DFT results

Task: estimate the ωB97X-D3(BJ) result for the transition state of the gas-phase ligand exchange MoH2(EtCp)2 + AlH3 → MoH3(EtCp) + AlH2(EtCp) (step 2 of the 2-step singlet mechanism).
Answer: Al-C distance (bond that the reaction forms) 1.97 Å and Al-C Mayer bond order (bond that the reaction forms) 0.97